Computed values

r2SCAN gives Zn2CaLi4 (space group Cmmm) a density of 2.27 g/cm³, an energy above competing phases of 30 meV/atom, a cohesive energy of 1.73 eV/atom and a states at Fermi level of 0.43 per eV per atom.
r2SCAN gives Al3Pd2Y (space group P6/mmm) a density of 6.07 g/cm³, an energy above competing phases of -35 meV/atom, a cohesive energy of 4.75 eV/atom and a states at Fermi level of 0.37 per eV per atom.